Calculated properties

low quartz (SiO₂), P-B pair (P_Si–B_Si), overall spin moment 1 μB when the defect charge is -1, 0 μB when it is -2, metastable arrangement when it is -2 / DD-r2SCAN (remark: one charge is never the lowest (negative U); the pair isn't bound at some charges; one vibration describes it poorly; such barriers missed their lab check, and real ones can be far lower) / classical capture barrier from the configuration-coordinate curves (electron capture at charge -1): 0.01 eV / Marcus capture barrier (electron capture at charge -1): 0.01 eV
monoclinic HfO₂, W-Si pair (W_Hf–Si_Hf), overall spin moment 1 μB when the defect charge is +1, 2 μB when it is 0, metastable arrangement when it is 0 / r²SCAN (remark: the host also self-traps holes; such barriers missed their lab check, and real ones can be far lower) / classical capture barrier from the configuration-coordinate curves (hole capture at charge 0): 1.92 eV / Marcus capture barrier (hole capture at charge 0): 1.66 eV
monoclinic ZrO₂ (space group No. 14), N substituting for O (N_O), O site in a shell of 3 Zr, mean radius 2.09 Å, charge states +4 and +3 with net moments of 1 μB and 0 μB respectively, the +4 state being metastable / HISS (remark: it has rearranged away from the named sites; one charge is never the lowest (negative U); the spin is unsure; the host also self-traps holes; such barriers missed their lab check, and real ones can be far lower) / classical capture barrier from the configuration-coordinate curves (hole capture at charge +3): 0.05 eV / Marcus capture barrier (hole capture at charge +3): 0.05 eV
beta-Si3N4 (space group P63/m), C on Si's site next to a vacancy of N, on the N site with 3 Si neighbours at a mean 1.74 Å, net spin 1 μB at charge 0 and 0 μB at charge -1, in a metastable form at charge 0 / HISS (remark: such barriers missed their lab check, and real ones can be far lower) / classical capture barrier from the configuration-coordinate curves (electron capture at charge 0): 0.78 eV / Marcus capture barrier (electron capture at charge 0): 0.36 eV / Marcus capture barrier (hole capture at charge -1): 2.03 eV
wurtzite GaN (space group P63mc), interstitial Ta, net spin 1 μB at charge +4 and 0 μB at charge +3, in a metastable form at charge +4 / HSE06 (remark: the same atoms are lower as another defect; an unsure charge correction; from an extrapolated curve; such barriers missed their lab check, and real ones can be far lower) / classical capture barrier from the configuration-coordinate curves (electron capture at charge +4): 1.04 eV
monoclinic Ga₂O₃, vacancy-Li pair (V_O–Li_Ga), CN(Ga site) = 4 O at 1.84 Å on average, CN(O site) = 3 Ga at 1.91 Å on average, total moment 1 μ_B in the +1 charge state and 0 μ_B in the 0 charge state / HISS (remark: the host also self-traps holes; from an extrapolated curve; such barriers missed their lab check, and real ones can be far lower) / classical capture barrier from the configuration-coordinate curves (hole capture at charge 0): 0.01 eV